compound	symmetry	method	remark	result
La3Rh6Bi5	Pmmn	r²SCAN	-	Bi 6s electron count per atom (filled states) 1.6; occupied Bi 6s band centre relative to EF -11.57 eV; Bi 6p electron count per atom (filled states) 3.2; occupied Bi 6p band centre relative to EF -3.49 eV
Ca3BiP (calcium bismuth phosphide)	#62	r²SCAN shifted to the HSE06 gap + SOC	-	static refractive index n(0) 3.04; optical permittivity ε_opt 9.25; real part of the complex refractive index at 589 nm 4.07; optical anisotropy Δn in the long-wavelength limit 0.083; Δn at 589 nm 0.082; direct absorption onset at α = 1 μm⁻¹ 1.30 eV
Dy2B4C	#71	r²SCAN	-	rigidity modulus 134 GPa; Young's modulus E 319 GPa; ν 0.19; crystallographic density Dx 7.79 g/cm3; incompressibility K 169 GPa; universal elastic anisotropy index 0.52
Hf2CuGe	P21/m	r²SCAN	-	absorptive part of the interband relative permittivity at 3 eV 9.0; absorptive part of the interband relative permittivity at 5 eV 9.3
CuCr4VSe8 (copper chromium vanadium selenide)	#216	r²SCAN	-	formation energy from the elements -0.80 eV/atom
Ti2RuB2 (titanium ruthenium boride)	#127	r²SCAN	metallic, and in good metals electrons carry most of the heat	bulk modulus divided by modulus of rigidity 1.27; P-wave velocity VP 8.81 km/s; transverse sound velocity 5.46 km/s; Debye velocity 6.02 km/s; Debye temperature 809 K; lower limit of lattice thermal conductivity 2.2 W/(m·K)
Tl2Pb(TeO3)2	#166	HSE	-	calculated Eg 3.03 eV
Ba2YWO6 (barium yttrium tungsten oxide)	#84	r²SCAN+U	-	shortest W–O bond length 1.93 Å; shortest Y–O bond length 2.20 Å; shortest Ba–O bond length 2.88 Å
Ru-Ir-Pd compound RuIrPd	#156	r²SCAN	-	Ru 4d partial density of states at the Fermi level per eV per Ru atom 0.86; Ir 5d partial density of states at the Fermi level per eV per Ir atom 0.95; Pd 4d partial density of states at the Fermi level per eV per Pd atom 1.11
La-Zn-Ga compound La5Zn5Ga2	#12	r²SCAN	-	La 5d partial density of states at the Fermi level per eV per La atom 1.35; La 4f partial density of states at the Fermi level per eV per La atom 0.11; Zn 3d partial density of states at the Fermi level per eV per Zn atom 0.012; Ga 4s partial density of states at the Fermi level per eV per Ga atom 0.020; Ga 4p partial density of states at the Fermi level per eV per Ga atom 0.40
SrAg3Ge	I4mm	r²SCAN	-	mean atoms-in-molecules (AIM) charge on Sr 1.45 e; mean atoms-in-molecules (AIM) charge on Ag -0.37 e; mean atoms-in-molecules (AIM) charge on Ge -0.34 e
AgMnF6 (silver manganese fluoride)	#139	r²SCAN+U	-	net magnetic moment μ 0.00 μB per atom
AuF2 (gold fluoride)	#140	r²SCAN shifted to the HSE06 gap	-	static refractive index n(0) 2.25; optical permittivity ε_opt 5.06; real part of the complex refractive index at 589 nm 3.10; optical anisotropy Δn in the long-wavelength limit 0.302; Δn at 589 nm 0.579; direct absorption onset at α = 1 μm⁻¹ 2.03 eV
Cs4Rb2ZnFeO5	#8	r²SCAN+U	-	[10−1]-direction electron mass 0.54 mₑ; me* perpendicular to that axis 0.42 mₑ
Cs2TlFeO4 (cesium thallium iron oxide)	#82	r²SCAN+U	-	net magnetic moment μ 0.00 μB per atom
CoPt5Zn4	P4/mmm	r²SCAN	-	μ_Co 2.24 μ_B